Computed values

Cr at the Σ7 (321)[1̄11] STGB of bcc Mo, Mo substitutional site, 2.0 Å off the boundary plane, 1 solute/0.93 nm²; DFT-r2SCAN (remark: this method missed its lab check); segregation energy from a substitutional site in bulk Mo (negative if bound) -0.11 eV